Calculated properties

PBE run on Sm2Fe6Si3 [Amm2] finished: lattice constant a = 4.079 Å, unit-cell edge length b = 12.01 Å, cell parameter along the c axis = 6.960 Å
HSE06 run on Cd5ZnSSe5 [P3m1], -3% biaxial strain in the (0001) plane finished: lattice constant a = 4.130 Å, cell parameter along the c axis = 21.51 Å, mass per unit volume = 5.509 g/cm^3, mean NN distance = 2.568 Å, d_min(S–first shell) = 2.472 Å, largest S–ligand distance in the first coordination shell = 2.538 Å
r2SCAN run on NiAs-type niobium monosulfide [P63/mmc] finished: lattice constant a = 3.297 Å, cell parameter along the c axis = 6.633 Å, mass per unit volume = 6.647 g/cm^3, mean NN distance = 2.524 Å, d_min(Nb–first shell) = 2.524 Å, largest Nb–ligand distance in the first coordination shell = 2.524 Å; vs measured: a = 3.32, c = 6.46 Å (NiAs type, 298 K)
HSE06 run on lead sesquioxide [P21/c] finished: lattice constant a = 7.610 Å, unit-cell edge length b = 5.653 Å, cell parameter along the c axis = 7.875 Å, mass per unit volume = 9.844 g/cm^3, mean NN distance = 2.168 Å, conventional unit cell angle β = 112.9 °; vs measured: density 9.95 g/cm³ (monoclinic)